First-principles data

GGA-PBEsol predicts that intermetallic Pd$_{13}$Al$_2$ (space group P$\bar{1}$, no. 2) has a formation enthalpy of -0.36 eV/atom.

r²SCAN gives the Dy-Co-In compound DyCo₄In (space group No. 216) a formation enthalpy of -0.12 eV/atom.

r2SCAN+rVV10 predicts that lutetium iridium bromide (LuIrBr) (space group P$\bar{3}$m1, no. 164) has a formation enthalpy of -1.30 eV/atom.

r²SCAN gives CeIrPH (space group P4/nmm, no. 129) a formation enthalpy of -1.01 eV/atom.

r²SCAN gives ZrTi2N (space group P63/mmc) a formation enthalpy of -0.99 eV/atom.

r2SCAN+rVV10 gives ZrP$_2$S$_7$ (space group Fddd, no. 70) a formation enthalpy of -0.74 eV/atom.

HSE gives magnesium beryllium selenide (MgBeSe$_2$) (space group I$\bar{4}$2d, no. 122) a formation enthalpy of -1.13 eV/atom.

r2SCAN+rVV10 predicts that MnTa4C2S4 (space group P2/m) has a formation enthalpy of -1.05 eV/atom.

r²SCAN gives barium strontium boride (Ba$_2$SrB$_{18}$) (space group P4/mmm, no. 123) a formation enthalpy of -0.51 eV/atom.

r²SCAN predicts that gallium silicide (GaSi) (space group F$\bar{4}$3m, no. 216) has a formation enthalpy of 0.32 eV/atom.

r²SCAN gives intermetallic Fe$_3$Pd$_{13}$ (space group Amm2, no. 38) a formation enthalpy of -0.13 eV/atom.

r²SCAN predicts that intermetallic UIrAl (space group P$\bar{6}$2m, no. 189) has a formation enthalpy of -0.81 eV/atom.

r²SCAN predicts that niobium molybdenum oxide (Nb$_3$Mo$_2$O$_{12}$) (space group Pbcn, no. 60) has a formation enthalpy of -2.44 eV/atom.

r²SCAN predicts that C14 Mo$_2$Co$_3$Si has a formation enthalpy of -0.18 eV/atom.

r2SCAN+rVV10 gives Nd$_2$NCl$_3$ (space group Pbcn, no. 60) a formation enthalpy of -2.49 eV/atom.

HSE gives lanthanum vanadium molybdenum oxide (La$_8$V$_7$MoO$_{32}$) (space group P1, no. 1) a formation enthalpy of -3.07 eV/atom.

r²SCAN predicts that intermetallic Fe$_4$Pt (space group I4/m, no. 87) has a formation enthalpy of -0.17 eV/atom.

r²SCAN gives Nb$_7$B$_4$C$_4$ (space group Immm, no. 71) a formation enthalpy of -0.76 eV/atom.

r2SCANh predicts that orthorhombic perovskite CaTiO$_3$ has a formation enthalpy of -3.47 eV/atom. In the lab, it shows a formation enthalpy of -1661 kJ/mol (perovskite, 298.15 K).

r2SCAN+rVV10 predicts that lead bismuth telluride (Pb$_2$Bi$_2$Te$_5$) (space group P$\bar{3}$m1, no. 164) has a formation enthalpy of -0.36 eV/atom. Experimentally, it has a formation enthalpy of -0.259 eV/atom.

r²SCAN predicts that TiGeSi (space group C2/c, no. 15) has a formation enthalpy of -0.43 eV/atom.

r²SCAN gives W2B (space group I4/mcm) a formation enthalpy of -0.27 eV/atom. Measurements on it find a formation enthalpy of -65.3 kJ/mol (tetragonal C16 CuAl2-type, 298 K).

r²SCAN predicts that tetragonal double perovskite Sr₂CdWO₆ (space group I4/m) has a formation enthalpy of -2.62 eV/atom.

r2SCANh predicts that Ag$_4$TeS$_5$ (space group I4/m, no. 87) has a formation enthalpy of -0.01 eV/atom.

r²SCAN predicts that intermetallic WIr$_2$ (space group Pnma, no. 62) has a formation enthalpy of -0.37 eV/atom.

r²SCAN gives potassium barium niobium oxide (K$_2$BaNb$_2$O$_7$) (space group I4/mmm, no. 139) a formation enthalpy of -2.88 eV/atom.

HSEsol gives lanthanum gallium zirconium oxide (La$_7$Ga$_{16}$ZrO$_{36}$) (space group P1, no. 1) a formation enthalpy of -2.54 eV/atom.

GGA-PBEsol predicts that intermetallic Zr$_5$GaSn$_3$ (space group P6$_3$/mcm, no. 193) has a formation enthalpy of -0.73 eV/atom.

r²SCAN predicts that intermetallic Pd$_{12}$Au$_6$Sn (space group R$\bar{3}$, no. 148) has a formation enthalpy of -0.19 eV/atom.

r2SCAN+rVV10 predicts that intermetallic Li$_6$Ba$_2$Mg (space group C2/m, no. 12) has a formation enthalpy of 0.01 eV/atom.

r²SCAN predicts that Sr$_{14}$Nb$_{12}$O$_{42}$N (space group P$\bar{1}$, no. 2) (without spin polarization) has a formation enthalpy of -3.13 eV/atom.

r2SCAN+rVV10 predicts that Hf4GeC2 (space group Cmcm) has a formation enthalpy of -0.93 eV/atom.